| Crystal | Space group | Case | Theory | Remark | Result |
|---|---|---|---|---|---|
| BaO₆Br₂ | C2/c, no. 15 | neutral Ba-site vacancy (VBa), simulation box of 36 atoms | r²SCAN+D4 | - | calculated largest eigenvalue gap in the neighborhood of the Fermi level 4.709 eV; calculated gap between the highest occupied and lowest unoccupied levels 0.000 eV |
| In₄Al₄As₅Sb₃ | Cm, no. 8 | neutral Sb-site vacancy (VSb) (next to 1 Al and 3 In), supercell size: 32 atoms, reference: pure elements | r²SCAN+D4+SOC | doubtful: it includes the strain energy of another functional's geometry | defect formation energy 2.4 eV |
| CsInBr3 | R-3 | Cd substituting for In (site 1 of 2), 1 in 6 | r²SCAN+D3(BJ)-ATM | - | calculated largest eigenvalue gap in the neighborhood of the Fermi level 0.257 eV; calculated gap between the highest occupied and lowest unoccupied levels 0.000 eV |
| Mg₂YPd₅ | I4/mmm, no. 139 | neutral interstitial N atom (Nᵢ), simulation box of 32 atoms | rev-vdW-DF2 | - | electronic density of states near the Fermi level (within about 0.4 eV) 0.311 states/eV per atom |
| AlB2-type yttrium diboride | - | Bi incorporated on the Y sublattice (BiY), 1 out of 8 | r²SCAN+SOC | - | electronic density of states near the Fermi level (within about 0.4 eV) 0.281 states/eV per atom |
| Cd₃O₂Cl₂ (010) | P2₁/c, no. 14 | 10.1 Å thick film | r2SCAN | - | conduction band minimum below the vacuum level 4.6 eV |
| NaCdAs (001) | Pnma, no. 62 | 16.0 Å thick film | r2SCAN | - | average nearest-neighbor distance 2.784 angstrom; slab thickness between the outermost nuclei 14.95 angstrom; minimum interatomic distance 2.611 angstrom |
| TaCuGe (001) | Pnma, no. 62 | 3.7 Å thick film | HSE06 | - | calculated band-gap energy 0.0 eV |
| La₅Zn₄Al (110) | P4/mmm, no. 123 | 10.4 Å thick film | PBEsol | - | γ_surf 0.9 J m-2 |
| Co₃PtPd | R3m, no. 160 | - | r2SCAN | - | transverse wave speed c_T in a polycrystalline solid 2.720 km s⁻¹; Debye temperature Θ_D from the average sound velocity 387.5 K |
| PtCoGe (112̄0) | P3m1, no. 156 | 6.1 Å thick film | BEEF-vdW | - | work function φ 4.9 eV |
| HfCo₄Ge₆ | I4̄2m, no. 121 | - | HSE06 | - | electronic density of states near the Fermi level (within about 0.4 eV) 0.371 states/eV per atom |
| Y₂Ag₂Sn (100) | P4/mbm, no. 127 | 15.2 Å thick film | r2SCAN | - | electronic density of states near the Fermi level (within about 0.2 eV) 0.717 states/eV per atom |
| Y8SbTe4Se3 | R-3m | Br substituting for Te (site 1 of 2), 1 in 8 | r2SCAN | - | electronic density of states near the Fermi level (within about 0.4 eV) 0.455 states/eV per atom |
| Pt₂AuZn₆ (010) | C2/m, no. 12 | 3.8 Å thick film | HSE12s | doubtful: it includes the strain energy of another functional's geometry | γ_surf 1.1 J m-2 |
| HfZr₃TiN₅ | I4mm, no. 107 | O incorporated on the N sublattice (ON) (next to 1 Hf, 1 Ti and 4 Zr), doped with 20% oxygen | MN15-L | - | electronic density of states near the Fermi level (within about 0.4 eV) 0.349 states/eV per atom |
| TaCrN (101̄0) | P31m, no. 157 | 4.4 Å thick film | PBEsol+DMFT | - | long-time d-shell moment in the paramagnet (maximum over sites) 3.202 Bohr magnetons; highest instantaneous on-site magnetic moment of the d electrons 3.495 Bohr magnetons |
| Co3Pd | P63/mmc | (10-10) surface, 8.9 Å film | WC | - | electronic density of states near the Fermi level (within about 0.2 eV) 0.839 states/eV per atom; spin polarisation near the Fermi level -66.10 %; maximum spin magnetic moment on a single atom 1.993 Bohr magnetons |
| Ga4As2PBi | P-42m | - | HSE06 | - | formation energy referenced to the P4̄3m phases of Ga₄As₃Bi and Ga₄P₃Bi 2.465 meV atom⁻¹ |
| In₂Al₃GaAs₄Sb₂ | P1, no. 1 | - | PET-OMAD-S (machine-learned potential) | - | ΔH_f -0.2 eV per atom |
| Cd₅ZnSe₃Te₃ | P3m1, no. 156 | Sb incorporated on the Te sublattice (SbTe) (site 2 of 3), 1 out of 9 | r2SCAN | - | substitution energy E_sub 1.8 eV |
| Hf₃VS₈ | P2/m, no. 10 | neutral S-site vacancy (v_S) (site 2 of 4), simulation box of 24 atoms | PBEsol+DMFT | - | long-time d-shell moment in the paramagnet (maximum over sites) 1.724 Bohr magnetons; highest instantaneous on-site magnetic moment of the d electrons 2.231 Bohr magnetons |
| CaP₂O₄H₄ | C2/c, no. 15 | neutral O-site vacancy (VO) (2-fold site), simulation box of 44 atoms | HISS | - | calculated largest eigenvalue gap in the neighborhood of the Fermi level 5.912 eV; calculated gap between the highest occupied and lowest unoccupied levels 5.912 eV |
| Na4H8InBO8Cl2 | P-4m2 | - | PBEsol+D3(BJ) | doubtful: it includes the strain energy of another functional's geometry | formation energy referenced to the P4/nmm phases of Na₂H₄BO₄Cl and Na₂H₄InO₄Cl -0.925 meV atom⁻¹ |
| Ti₂Ni₂Cu₂InAl | P4̄m2, no. 115 | Ta incorporated on the Ti sublattice (TaTi) (14-fold site), 1 out of 8 | PBEsol | - | electronic density of states near the Fermi level (within about 0.4 eV) 0.468 states/eV per atom |
| Mg₄Cd₄S₄Te₃Se | I4/mmm, no. 139 | - | HSE06 | - | calculated band-gap energy 0.0 eV |
| Cs₄HgP₂ | R3̄m, no. 166 | neutral P antisite on the Hg site (PHg), supercell size: 28 atoms, reference: pure elements | r2SCAN | - | defect formation energy 0.3 eV |
| YCo₂Si₂ (100) | I4/mmm, no. 139 | 5.7 Å thick film | MS-B86bl | - | electronic density of states near the Fermi level (within about 0.2 eV) 0.806 states/eV per atom |
| CdZn4S4Se | I-4m2 | (100) surface, 5.8 Å film | HSE06 | - | γ_surf 0.5 J m-2 |
| alpha-BiI | C2/m | Sn substituting for Bi (site 2 of 4), 12.5% Sn | LDA | - | calculated gap between the highest occupied and lowest unoccupied levels 0.000 eV |
| Bi₃SeS₃ | P2₁/m, no. 11 | - | TASK | - | electronic density of states near the Fermi level (within about 0.4 eV) 0.220 states/eV per atom |
| K₂TiSnO₆ | P4mm, no. 99 | - | r²SCAN+rVV10 | - | electronic density of states near the Fermi level (within about 0.4 eV) 0.381 states/eV per atom; spin polarisation near the Fermi level -81.85 %; maximum spin magnetic moment on a single atom 0.512 Bohr magnetons |